DFT results

formula & case & method & remark & result \\
\hline
SiMe4 adsorbed on bare GaAs(110) & coverage 0.74 per nm², intact & RPBE-D3//r2SCAN+rVV10 & the same calculation in r2SCAN+rVV10 missed its lab check & E_ads (negative for stable adsorption) -0.41 eV \\
SiH3Cl adsorbed on Si-terminated CoSi2(111) precovered with 4.0 cyclopentadienyl (Cp) per nm² & 1.49 nm² cell & r2SCAN+rVV10//rev-vdW-DF2 & the same calculation in rev-vdW-DF2 missed its lab check on clean surfaces; the layer has a lower arrangement that the search missed & adsorption energy (negative values indicate binding) -0.41 eV \\
Al(N(CH3)2)3 adsorbed on Al/Ni-terminated NiAl(110) precovered with 2.4 Me-amd per nm² & 1.64 nm² cell, Me-amd: N,N'-dimethylacetamidinate & RPBE//rev-vdW-DF2 & the same calculation in rev-vdW-DF2 missed its lab check on clean surfaces & adsorption energy (negative values indicate binding) 2.55 eV; weakening of adsorption relative to the clean surface (positive if weaker) 3.30 eV \\
aniline adsorbed on α-cristobalite SiO2(101) with 4.9 Cl per nm² & coverage 0.61 per nm², intact & r2SCAN+rVV10 & not checked against measurements & E_ads (negative for stable adsorption) -0.42 eV \\
RuCp2 adsorbed on bare Si0.5Ge0.5(100), with buckled dimers (p(2×2)) & coverage 0.82 per nm², intact & r2SCAN+rVV10 & this method missed its lab check; partly dissociated, with a bond stretched by over 18%; one random arrangement of the alloy & E_ads (negative for stable adsorption) -1.94 eV \\
Ti(OiPr)4 adsorbed on fluorinated rutile TiO2(110), with 5.2 terminal F and 5.2 bridging F per nm² & coverage 0.65 per nm², intact & rev-vdW-DF2//r2SCAN+rVV10 & not checked against measurements; partly dissociated, with a bond stretched by over 18%; depends on the slab's thickness; the surface is metastable, as it has a lower form; at best metastable, as a reacted form is lower in r2SCAN+rVV10 & E_ads (negative for stable adsorption) -0.69 eV \\
CH3 adsorbed on Al-terminated RuAl(100) precovered with 1.9 PF3 per nm² & 1.07 nm² cell & r2SCAN+rVV10//rev-vdW-DF2 & the same calculation in rev-vdW-DF2 missed its lab check on clean surfaces & adsorption energy (negative values indicate binding) -1.98 eV; weakening of adsorption relative to the clean surface (positive if weaker) 0.15 eV \\
HCOOH adsorbed on chlorinated m-HfO2(-111) (2.3 nm⁻² terminal Cl, 6.9 nm⁻² bridging Cl) & coverage 0.76 per nm², intact & ωB97M-V//r2SCAN+rVV10 & not checked against measurements & E_ads (negative for stable adsorption) -0.50 eV \\
adsorbed CF2 on clean TaC(100) & coverage 0.78 per nm², intact & vdW-DF2 & the same calculation in r2SCAN+rVV10 missed its lab check; at best metastable, as a reacted form is lower in r2SCAN+rVV10 & E_ads (negative for stable adsorption) -1.70 eV \\
ZrCl4 adsorbed on AlN(10-10) carrying a single NH2 on every top-layer Al and a single H on every top-layer N & coverage 1.08 per nm², intact & RPBE-D3//r2SCAN+rVV10 & not checked against measurements & E_ads (negative for stable adsorption) -1.94 eV \\
NH2 on a graphite(0001) slab & coverage 0.77 per nm², intact & r2SCAN+rVV10 & not checked against measurements & E_ads (negative for stable adsorption) -0.16 eV \\
Al(CH3)BrCl adsorbed on Al-terminated D023-ZrAl3(110) & - & rev-vdW-DF2 & this method missed its lab check & adsorption energy (negative values indicate binding) -1.99 eV; energy of formation from Al(s), HBr(g), CH4(g), HCl(g) and H2(g) -3.51 eV \\
(CH3)3CNH2 adsorbed on (0001)-oriented ruthenium after prior adsorption of 1.9 C₅H₅ groups per nm² & 1.59 nm² cell & rev-vdW-DF2 & this method missed its lab check on clean surfaces & adsorption energy (negative values indicate binding) -1.06 eV \\
NO adsorbed on Rh(111) precovered with 2.5 Me-amd per nm² & 1.57 nm² cell, Me-amd: N,N'-dimethylacetamidinate & RPBE//rev-vdW-DF2 & the same calculation in rev-vdW-DF2 missed its lab check on clean surfaces & adsorption energy (negative values indicate binding) -2.01 eV \\
TiI4 on I-covered, Si-terminated TiSi2(111) (C54 phase, I coverage 5.9 nm⁻²) & 1.36 nm² cell & rev-vdW-DF2 & this method missed its lab check on clean surfaces; the layer has a lower arrangement that the search missed & adsorption energy (negative values indicate binding) -0.62 eV \\
cyclo[CH2CH2CH2CH2CH2CH2] adsorbed on Ir(100) & - & RPBE//rev-vdW-DF2 & the same calculation in rev-vdW-DF2 missed its lab check & adsorption energy (negative values indicate binding) 0.35 eV; formation energy ΔEf with respect to gaseous CH4 and H2 5.06 eV \\